DFT results

La3Y2LuSe3S3 [Cm] | DFT (PBEsol) | density of states within about 0.4 eV of the Fermi level: 0.461 states/eV per atom | shear modulus (Hill average): 41.99 GPa | Young's modulus (Hill average): 108.6 GPa | highest zone-centre vibration of the computed cell: 299.1 cm⁻¹ | energy of mixing from LaYSeS and LaLuSeS in the R3m structure: 1.209 meV/atom | Poisson's ratio (Hill average): 0.293
rubidium cadmium indium bromide RbCdInBr6 [P312] | r²SCAN+D3(BJ)-ATM (remark: doubtful) | hole mass (harmonic mean over directions): 2.394 m_e
GaAl3P3Sb [Amm2] | GFN1-xTB (tight binding) | transverse speed of sound in a polycrystal: 3.088 km/s | elastic Debye temperature: 364.2 K
intermetallic NbPd2Pt [P4/mmm] | DFT (r2SCAN) | density of states within about 0.2 eV of the Fermi level: 1.316 states/eV per atom | mean Fermi velocity: 2.484 10⁵ m/s
lithium aluminum hydride Li2AlH5 [P4/mmm] | DFT (PBEsol) (remark: doubtful: the cell is unstable against strain in DFT) | elastic constant C11: 67.93 GPa | elastic constant C12: -2.59 GPa | elastic constant C13: 5.53 GPa | elastic constant C33: 114.7 GPa | elastic constant C44: -62.33 GPa
ordered GaSb0.375As0.625 [I-4m2] | DFT (r2SCAN) | highest zone-centre vibration of the computed cell: 250.2 cm⁻¹ | energy of mixing from GaAs and GaSb in the F-43m structure: 36.57 meV/atom
mercury lead sulfide Hg3PbS4 [P-43m] | DFT (r2SCAN) | density: 6.894 g/cm³ | mean distance to the nearest neighbour: 2.612 Å | lattice constant a: 6.089 Å | mean distance from Hg to its 4 nearest neighbours: 2.584 Å | mean distance from Pb to its 4 nearest neighbours: 2.810 Å
strontium yttrium silver fluoride Sr2YAgF8 [I4/mmm] | r²SCAN+D3(BJ)-ATM | formation energy: -3.82 eV/atom
In2Ga3P3As2 [R3m] | DFT (PBEsol) | elastic constant C44: 33.68 GPa | Poisson's ratio (Hill average): 0.267 | Vickers hardness (empirical estimate): 5.799 GPa | longitudinal speed of sound in a polycrystal: 4.976 km/s | transverse speed of sound in a polycrystal: 2.806 km/s | elastic Debye temperature: 325.8 K
CsKSb2SSe3 [P1] | DFT (PBEsol) | volume: 35.5 Å³/atom
vanadium tin carbide V3SnC2 [P63/mmc] | DFT (PBEsol) | elastic constant C33: 334.8 GPa | elastic constant C44: 83.86 GPa | Poisson's ratio (Hill average): 0.291 | longitudinal speed of sound in a polycrystal: 6.798 km/s | transverse speed of sound in a polycrystal: 3.688 km/s | elastic Debye temperature: 541.5 K
Ga3AlSb3N [Pmm2] | DFT (PBEsol) | formation energy: -0.07 eV/atom
intermetallic Ti2Pd2LiAg [Amm2] | DFT (r2SCAN) | density: 7.542 g/cm³ | mean distance to the nearest neighbour: 2.651 Å | lattice constant a: 4.648 Å | lattice constant b: 4.674 Å | lattice constant c: 8.581 Å | mean distance from the Ti site to its 10 nearest neighbours: 2.757 Å
ScSbSe [P4/nmm], +1.5% uniaxial strain along [001] | DFT (LDA) | density of states within about 0.2 eV of the Fermi level: 0.384 states/eV per atom | energy relative to the unstrained cell: 1.849 meV/atom | uniaxial stress, positive in tension: 1.721 GPa
cobalt hafnium silicide Co2HfSi2 [I4/mmm] | PET-OMAD-S (machine-learned potential) (remark: without LO-TO splitting) | highest zone-center phonon frequency: 528 cm-1
intermetallic MgLa2Y [P4mm], -0.8% biaxial strain parallel to (001) | DFT (r2SCAN) | volume: 32.7 Å³/atom
HfTi3Si2C6 [P3m1], -0.75% biaxial strain parallel to (0001) | DFT (LDA) | energy relative to the unstrained cell: 1.534 meV/atom | mean in-plane stress, positive in tension: -2.585 GPa
Pb2GeSiSe8 [C2/m] | hybrid DFT (HSE06) | theoretical band gap: 0.00 eV
Cu2ZnSiO4 [C2/m] | DFT (r2SCAN) | lowest optical phonon at the zone centre (negative if imaginary): 115.8 cm⁻¹ | mean electronic relative permittivity: 5.466 | long-wavelength refractive index (mean over directions): 2.338
Ge3Si6C [Cm], +1.5% [001] uniaxial strain | DFT (r2SCAN) | volume: 19.0 Å³/atom
vanadium chromium sulfide VCr3S6 [R-3] | DFT (r2SCAN) (remark: not the ground state) | formation energy: -1.13 eV/atom
strontium copper oxide SrCu3O4 [Cmmm], -0.5% [010] uniaxial strain | DFT (r2SCAN) | theoretical band gap: 0.47 eV
intermetallic TiNiCuAl [F-43m], -0.5% biaxial strain parallel to (001) | MACE-MPA-0 (machine-learned potential) | energy relative to the unstrained cell: 0.272 meV/atom | mean in-plane stress, positive in tension: -0.653 GPa
gold copper gallium telluride AuCuGa2Te4 [I-42m] | PET-OMAD-S+D3(BJ) (machine-learned potential) (remark: without LO-TO splitting) | highest zone-center phonon frequency: 222 cm-1
Al2Ga2N3As [Cm] | r²SCAN+SOC | volume: 13.3 Å³/atom
calcium magnesium telluride Ca2MgTe3 [P-3m1] | DFT (r2SCAN) | volume: 30.4 Å³/atom
strontium magnesium oxide Sr2Mg3O5 [Immm], +1.6% strain along [001], no Poisson relaxation | r²SCAN+D3(BJ)-ATM | mean electronic relative permittivity: 3.440 | long-wavelength refractive index (mean over directions): 1.855
InGa2Al3Sb6 [P3m1], at 3 GPa | DFT (LDA) | theoretical smallest direct gap: 0.281 eV
Bi2In2S5O [P1], -1.5% biaxial strain parallel to (010) | DFT (PBEsol) | lowest optical phonon at the zone centre (negative if imaginary): 43.12 cm⁻¹ | mean electronic relative permittivity: 10.58 | long-wavelength refractive index (mean over directions): 3.253
Ce4Mn4SiGe3 [I4mm] | hybrid DFT (HSE06) | density of states within about 0.4 eV of the Fermi level: 0.725 states/eV per atom | energy of mixing from CeMnSi and CeMnGe in the P4/nmm structure: 1.099 meV/atom
intermetallic Mo2CuAl [P4/mmm] | SOGGA11 | density of states within about 0.2 eV of the Fermi level: 0.499 states/eV per atom | mean Fermi velocity: 5.631 10⁵ m/s
cadmium indium nitride Cd2InN [P63/mmc] | hybrid DFT (HSE06) (remark: doubtful: it includes the strain energy of another functional's geometry) | formation energy: 0.49 eV/atom